First-principles data

AgMgIn2Te4 [Fmm2] was studied in r²SCAN+rVV10, where its imaginary dielectric function ε_2 (interband only) at 3 eV equals 4.8 and its imaginary dielectric function ε_2 (interband only) at 5 eV equals 10. Yb2Ge [#62] was studied in r²SCAN, where its imaginary dielectric function ε_2 (interband only) at 0.5 eV equals 36, its imaginary dielectric function ε_2 (interband only) at 0.75 eV equals 36, its imaginary dielectric function ε_2 (interband only) at 1 eV equals 19, its imaginary dielectric function ε_2 (interband only) at 1.25 eV equals 13, its imaginary dielectric function ε_2 (interband only) at 1.5 eV equals 11 and its imaginary dielectric function ε_2 (interband only) at 2 eV equals 19. Zr4Rh3Ir [I4/mmm] was studied in r²SCAN, where its imaginary dielectric function ε_2 (interband only) at 0.5 eV equals 71, its imaginary dielectric function ε_2 (interband only) at 0.75 eV equals 38, its imaginary dielectric function ε_2 (interband only) at 1 eV equals 26, its imaginary dielectric function ε_2 (interband only) at 1.25 eV equals 18, its imaginary dielectric function ε_2 (interband only) at 1.5 eV equals 12 and its imaginary dielectric function ε_2 (interband only) at 2 eV equals 9.6. Mg6AlSn [Amm2] was studied in r²SCAN, where its imaginary dielectric function ε_2 (interband only) at 3 eV equals 5.5 and its imaginary dielectric function ε_2 (interband only) at 5 eV equals 1.0. Within r²SCAN, Mg2Rh3Sn [P-3m1] is found to have an imaginary dielectric function ε_2 (interband only) at 3 eV of 9.6 and an imaginary dielectric function ε_2 (interband only) at 5 eV of 8.4. Within r²SCAN, Hf2PdP2 [P63/mmc] is found to have an imaginary dielectric function ε_2 (interband only) at 3 eV of 14 and an imaginary dielectric function ε_2 (interband only) at 5 eV of 8.7. Zr2Te3 [#15] was studied in r²SCAN+rVV10, where its imaginary dielectric function ε_2 (interband only) at 0.5 eV equals 23, its imaginary dielectric function ε_2 (interband only) at 0.75 eV equals 24, its imaginary dielectric function ε_2 (interband only) at 1 eV equals 17, its imaginary dielectric function ε_2 (interband only) at 1.25 eV equals 10, its imaginary dielectric function ε_2 (interband only) at 1.5 eV equals 7.7 and its imaginary dielectric function ε_2 (interband only) at 2 eV equals 9.3. LaPdBN [#129] was studied in r²SCAN, where its imaginary dielectric function ε_2 (interband only) at 3 eV equals 8.8 and its imaginary dielectric function ε_2 (interband only) at 5 eV equals 5.3. Within r²SCAN+rVV10, Cu2Sb2Se5 [#12] is found to have an imaginary dielectric function ε_2 (interband only) at 0.5 eV of 26, an imaginary dielectric function ε_2 (interband only) at 0.75 eV of 14, an imaginary dielectric function ε_2 (interband only) at 1 eV of 8.0, an imaginary dielectric function ε_2 (interband only) at 1.25 eV of 8.8, an imaginary dielectric function ε_2 (interband only) at 1.5 eV of 6.6 and an imaginary dielectric function ε_2 (interband only) at 2 eV of 8.6. TiTaNb2C4 [#10] was studied in r²SCAN, where its imaginary dielectric function ε_2 (interband only) at 0.5 eV equals 40, its imaginary dielectric function ε_2 (interband only) at 0.75 eV equals 17, its imaginary dielectric function ε_2 (interband only) at 1 eV equals 9.6, its imaginary dielectric function ε_2 (interband only) at 1.25 eV equals 8.3, its imaginary dielectric function ε_2 (interband only) at 1.5 eV equals 8.5 and its imaginary dielectric function ε_2 (interband only) at 2 eV equals 9.1. Within r²SCAN, Ag2AuF [#160] is found to have an imaginary dielectric function ε_2 (interband only) at 0.5 eV of 0.00, an imaginary dielectric function ε_2 (interband only) at 0.75 eV of 0.00, an imaginary dielectric function ε_2 (interband only) at 1 eV of 0.00, an imaginary dielectric function ε_2 (interband only) at 1.25 eV of 0.00, an imaginary dielectric function ε_2 (interband only) at 1.5 eV of 0.00 and an imaginary dielectric function ε_2 (interband only) at 2 eV of 4.1. Y3Pt3Al [#63] was studied in r²SCAN, where its imaginary dielectric function ε_2 (interband only) at 3 eV equals 6.4 and its imaginary dielectric function ε_2 (interband only) at 5 eV equals 7.3. Within r²SCAN, SrMgGa3 [#119] is found to have an imaginary dielectric function ε_2 (interband only) at 3 eV of 16 and an imaginary dielectric function ε_2 (interband only) at 5 eV of 5.0. Within r²SCAN, BaLa3Al2 [Pmc21] is found to have an imaginary dielectric function ε_2 (interband only) at 0.5 eV of 54, an imaginary dielectric function ε_2 (interband only) at 0.75 eV of 49, an imaginary dielectric function ε_2 (interband only) at 1 eV of 43, an imaginary dielectric function ε_2 (interband only) at 1.25 eV of 36, an imaginary dielectric function ε_2 (interband only) at 1.5 eV of 29 and an imaginary dielectric function ε_2 (interband only) at 2 eV of 23. Within r²SCAN, SrPt8P2 [#12] is found to have an imaginary dielectric function ε_2 (interband only) at 3 eV of 12 and an imaginary dielectric function ε_2 (interband only) at 5 eV of 6.5. Within r²SCAN, LaCuAlSi2 [I-4m2] is found to have an imaginary dielectric function ε_2 (interband only) at 3 eV of 16 and an imaginary dielectric function ε_2 (interband only) at 5 eV of 9.1. Within r²SCAN, Nb2C [P-3m1] is found to have an imaginary dielectric function ε_2 (interband only) at 3 eV of 17 and an imaginary dielectric function ε_2 (interband only) at 5 eV of 12. Pu2AsS [R-3m] was studied in r²SCAN, where its imaginary dielectric function ε_2 (interband only) at 3 eV equals 6.1 and its imaginary dielectric function ε_2 (interband only) at 5 eV equals 6.9. Within r²SCAN, ZrPdCu2 [#59] is found to have an imaginary dielectric function ε_2 (interband only) at 0.5 eV of 65, an imaginary dielectric function ε_2 (interband only) at 0.75 eV of 35, an imaginary dielectric function ε_2 (interband only) at 1 eV of 25, an imaginary dielectric function ε_2 (interband only) at 1.25 eV of 18, an imaginary dielectric function ε_2 (interband only) at 1.5 eV of 16 and an imaginary dielectric function ε_2 (interband only) at 2 eV of 17. LaNiP [#194] was studied in r²SCAN, where its imaginary dielectric function ε_2 (interband only) at 0.5 eV equals 10, its imaginary dielectric function ε_2 (interband only) at 0.75 eV equals 8.2, its imaginary dielectric function ε_2 (interband only) at 1 eV equals 25, its imaginary dielectric function ε_2 (interband only) at 1.25 eV equals 21, its imaginary dielectric function ε_2 (interband only) at 1.5 eV equals 15 and its imaginary dielectric function ε_2 (interband only) at 2 eV equals 15. Pd3Au2In2 [C2/m] was studied in r²SCAN, where its imaginary dielectric function ε_2 (interband only) at 0.5 eV equals 48, its imaginary dielectric function ε_2 (interband only) at 0.75 eV equals 16, its imaginary dielectric function ε_2 (interband only) at 1 eV equals 15, its imaginary dielectric function ε_2 (interband only) at 1.25 eV equals 16, its imaginary dielectric function ε_2 (interband only) at 1.5 eV equals 12 and its imaginary dielectric function ε_2 (interband only) at 2 eV equals 10. Within r²SCAN, Ti3Mo2Pt [#65] is found to have an imaginary dielectric function ε_2 (interband only) at 3 eV of 19 and an imaginary dielectric function ε_2 (interband only) at 5 eV of 12. La5NiAu2 [#55] was studied in r²SCAN, where its imaginary dielectric function ε_2 (interband only) at 3 eV equals 9.5 and its imaginary dielectric function ε_2 (interband only) at 5 eV equals 6.5. Mg2SnN [#166] was studied in r²SCAN, where its imaginary dielectric function ε_2 (interband only) at 3 eV equals 5.6 and its imaginary dielectric function ε_2 (interband only) at 5 eV equals 6.0.